At the r²SCAN level, CaPd₃Si₂ (201) (#12) shows a work function Φ of 3.02 eV.

According to r²SCAN, the (114) surface of MnFe2Co4Ge (I4/mmm) has a work function Φ of 4.73 eV.

According to r²SCAN, Ti₂Pt (110) (#139) has a work function Φ of 4.10 eV.

According to r²SCAN, the (111) surface of TiTa4B6 (Cmmm) has a work function Φ of 4.34 eV.

According to r²SCAN, MgAg₃Al (312̄) (#14) has a work function Φ of 4.25 eV.

According to r2SCAN+rVV10, YWN₂ (011) (#62) has a work function Φ of 2.42 eV.

According to r²SCAN, the (110) surface of CoBe4 (I4/m) (no spin) has a work function Φ of 3.89 eV.

According to r²SCAN, CaRhSn₂ (170) (#63) has a work function Φ of 3.39 eV.

At the r²SCAN level, Zr₃Ge₂ (211) (#127) shows a work function Φ of 3.73 eV.

According to r²SCAN, rutile RuO₂ (100) has a work function Φ of 5.93 eV. When RuO2 (P42/mnm) is measured, the work function is 4.95 eV (uniformly oxidised above 600 C).

According to r²SCAN, Co₈Ge (100) (#139) has a work function Φ of 4.67 eV.

According to r²SCAN, the (001) surface of Sc2GeS (I41/amd) has a work function Φ of 4.15 eV.

At the r²SCAN level, TiW₂Ge₆ (010) (#21) shows a work function Φ of 4.28 eV.

At the r2SCAN+rVV10 level, TiTe₃ (001) (#11) shows a work function Φ of 4.83 eV.

According to r²SCAN, MnFe₄ (102) (#69) has a work function Φ of 3.78 eV.

According to r²SCAN, the (111) surface of Ag3Au5 (Cmmm) has a work function Φ of 4.69 eV.